Computed values

vdW-DF2 gives CoCp2 adsorbed on bare W(110) (coverage 0.88 per nm², intact) (remark: partly dissociated, with a bond stretched by over 18%) a shortest Co-W bond length between adsorbate and surface of 2.43 Å.